r²SCAN+rVV10 predicts that the etch step (*Si)(*SiH)2SiH + MeOH(g) → (*Si)(*SiH)2Si(OCH3) + H2(g) (MeOH replacing H) on slab of Si(110) whose top-layer atoms are each capped with one H (1.25 nm² cell) has a change Δp in the outward component of the cell's electric dipole moment from the starting surface to the activated complex of 0.39 e Å, a Hirshfeld partial charge on the reacting silicon in the transition state of 0.13 e, a Hirshfeld partial charge on the reacting oxygen in the transition state of -0.13 e and an outward dipole difference per cell, μ_final − μ_initial, between the surfaces after and before the step, with any gaseous product desorbed of 0.17 e Å.
r²SCAN+rVV10 predicts that the etch step (*O)3Si(OH) + HCl(g) → (*O)3SiCl + H2O(g) (HCl replacing OH) on amorphous SiO2 terminated with free OH groups at 1.4 per nm² (at the Si that starts bonded to O at 1.62, O at 1.63, O at 1.65 and O at 1.66 Å, whose 1.62 Å bond breaks, 1.45 nm² cell) (remark: one patch of a glass that a learned potential made; one site of one small amorphous model; the surface is metastable, as it has a lower form) has an outward dipole difference per cell, μ_final − μ_initial, between the surfaces after and before the step, with any gaseous product desorbed of 0.02 e Å.
r²SCAN+rVV10 predicts that the etch step (*N)2SiF2 + H2O(g) → (*N)SiF2(OH) + *NH (H2O breaking the Si-N back bond; once the site has reacted with 1 HF) on non-crystalline Si3N4 with surface concentrations [NH2] = 4.3 nm⁻² and [NH] = 4.3 nm⁻² (at the Si that starts bonded to F at 1.59, F at 1.60, N at 1.72 and N at 1.73 Å, whose 1.72 Å bond breaks, 1.16 nm² cell) (remark: its edge-sharing tetrahedra may be unusually reactive; one patch of a glass that a learned potential made; one site of one small amorphous model; the surface is metastable, as it has a lower form) has a shift in the cell's outward dipole moment in the adsorbed-product state, referenced to the surface before the step of -0.15 e Å.
r²SCAN+rVV10 predicts that the reaction SiH2Cl2(g) + H* → SiH2Cl* + HCl(g) (exchange with a surface group; the two bonds swap partners) at a surface C atom on H-covered 4H-SiC(000-1) (0.98 nm² cell) has a change in outward electric dipole moment per cell on forming the activated complex from the unreacted surface of -0.81 e Å and a shift in the cell's dipole toward the vacuum after the step and purge of any gaseous product, referenced to the pre-step surface of -0.35 e Å.